Calculated properties

crystal & case & theory & remark & result \\
\hline
free-standing (-111) slab of monoclinic (P21/c) HfO$_2$ with 6 cation layers & bare, doped with 2 La for Hf and 1 O vacancy per 44 Å² cell, dopants in the second cation layer & PBEsol on r2SCAN+rVV10 geometries & not checked against measurements; includes a move of the O vacancy to the surface & energy to incorporate lanthanum from hexagonal La$_2$O$_3$ while expelling monoclinic HfO$_2$ 0.661 eV per La; doping-induced shift of the dopant-side vacuum level relative to the far-side vacuum level -0.02 eV \\
a free-standing (010) film of 6 cation layers cut from polar orthorhombic (Pca21) ZrO2 & polar axis c, 2×1 cell, bare, doped with 2 La for Zr and 1 O vacancy per 54 Å² cell, dopants in the middle layers & LDA on r2SCAN+rVV10 geometries & not checked against measurements; the doped film is only metastable & energy to incorporate lanthanum from hexagonal La$_2$O$_3$ while expelling monoclinic ZrO$_2$ -0.155 eV per La; abs. change in face-to-face E$_{vac}$ offset (doped vs. undoped) 0.57 eV \\
unsupported (010) nanosheet comprising 6 cationic layers of orthorhombic Pca21-Hf$_{0.5}$Zr$_{0.5}$O$_2$ & polar axis c, Hf and Zr in alternate planes, 2×1 cell, bare, doped with 2 La for Hf and 1 O vacancy per 53 Å² cell, dopants in the second cation layer & r2SCAN on r2SCAN+rVV10 geometries & not checked against measurements; includes a move of the O vacancy to the surface & energy to incorporate lanthanum from hexagonal La$_2$O$_3$ while expelling monoclinic HfO$_2$ 0.032 eV per La; doping-induced shift of the dopant-side vacuum level relative to the far-side vacuum level -0.72 eV \\